crystal  symmetry  case  functional  remark  result  measured
aluminium tantalate (AlTaO4)  I41md  -1.5% isotropic strain within the (001) plane  GLLB-SC  -  calculated E_gap 5.04 eV  -
In3GaAl2Sb6  Cm  uniaxial [100] strain of +2.4%  SevenNet-l3i5+D3(BJ) (machine-learned potential)  -  volume 32.0 Å^3/atom  -
GaBSb2  P3m1  -  DFT (PBE)  -  density of states within about 0.2 eV of the Fermi energy 0.097 states/eV per atom  -
Al5BN6  P3m1  P = 5 GPa  r2SCAN meta-GGA  -  a 3.010 Å; lattice parameter c 14.52 Å; crystal density 3.349 g/cm3; average nearest-neighbor distance 1.789 Å; shortest N–neighbor distance in the first coordination shell 1.508 Å; maximum first-shell bond length around nitrogen 1.889 Å  -
TaNbP2  Imm2  -  PET-OMAD-S (machine-learned potential)  -  volume 15.5 Å^3/atom  -
Ta2AsP  Imm2  -1% isotropic strain within the (001) plane  DFT (PBE)  -  density of states within about 0.2 eV of the Fermi energy 0.138 states/eV per atom; strain energy Es 3.795 meV atom⁻¹; avg. in-plane stress (+ = tension) -3.594 GPa  -
GeSi2N4  R3m  -  DFT (PBEsol)  -  volume 8.9 Å^3/atom  -
MnFe4  R-3m  -  DFT (PBEsol)  doubtful  enthalpy of formation 0.05 eV atom⁻¹  -
2H-silicon carbide  -  initial structure: wurtzite  GFN1-xTB (tight binding)  -  energy relative to the R3m phase 30.21 meV atom⁻¹  -
LiNbSe3  C2/m  -  DFT (PBEsol)  -  volume 21.2 Å^3/atom  -
Tl3AsS3  R3m  P = 1.5 GPa  DFT (PBEsol)  -  mh* (harmonic average over directions) 0.315 m_0  -
CrFeCo3Cu3  P-4m2  -  MACE-MPA-0 (machine-learned potential)  -  GH 73.90 GPa; polycrystalline Young's modulus (Hill) 191.2 GPa; elastic stiffness coefficient c11 203.6 GPa; elastic stiffness coefficient c12 117.3 GPa; elastic stiffness coefficient c13 131.8 GPa; elastic stiffness coefficient c33 225.3 GPa  -
NbMoN2  P-3m1  +3% biaxial strain in the (11-20) plane  DFT (PBE)  -  volume 11.0 Å^3/atom  -
NbRu  R-3m  -  SevenNet-l3i5 (machine-learned potential)  -  enthalpy of formation 0.02 eV atom⁻¹  -
HfSnC2  Cm  -  DFT (PBEsol)  -  calculated E_gap 1.69 eV  -
CdInAlO4  R3m  uniaxial [11-20] strain of +1%  PBEsol+D3  doubtful: the differences between the cells may be largely numerical noise or rounding  electron effective mass m* 0.21 m_0  -
PtNi3Al4  Cmmm  -  LAK  -  density of states within about 0.2 eV of the Fermi energy 0.394 states/eV per atom  -
KLaHf2O6  Amm2  -  DFT (PBEsol)  -  a 8.221 Å; lattice constant b 5.746 Å; lattice parameter c 5.772 Å; crystal density 7.686 g/cm3; average nearest-neighbor distance 2.177 Å  -
La2CoAlO6  P4/mmm  -  CHGNet 0.3.0 (machine-learned potential)  -  volume 11.3 Å^3/atom  -
stannite Cu2ZnSiTe4  I-42m  -  r2SCAN meta-GGA  -  crystal density 5.707 g/cm3; average nearest-neighbor distance 2.570 Å; a 5.978 Å; lattice parameter c 11.90 Å; ⟨d⟩ from the Zn site to its 4 NNs 2.673 Å  density 5.77 g/cm³ (stannite, 300 K, X-ray), a = 5.98, c = 11.78 Å (tetragonal)
Cs2K4Mn2O7  Pc  -  PBE+U  -  a 6.897 Å; lattice constant b 9.240 Å; lattice parameter c 12.04 Å; lattice angle β of the conventional cell 123.9 deg  -
ZrMoS4  P-6m2  -  r²SCAN+rVV10  -  enthalpy of formation -1.27 eV atom⁻¹  -
Hf3VO8  P-4m2  -  HSE06 hybrid DFT  -  magnetic moment per atom 0.08 Bohr magnetons per atom  -
TaNbB2  Amm2  +1.5% [001]/[100] shear strain  DFT (PBEsol)  -  average nearest-neighbor distance 2.124 Å; shortest Nb–neighbor distance in the first coordination shell 2.383 Å; maximum first-shell bond length around niobium 2.557 Å  -